Compound & Symmetry & Case & Theory & Remark & Specific surface energy [J m⁻²] \\
\hline
Ge$_{4}$S$_{9}$ & Pca2$_{1}$ & (001) face & r2SCAN+rVV10 & - & 0.10 \\
Ir8As23Se & Pm & (100) surface & r2SCAN & may be polar & 1.08 \\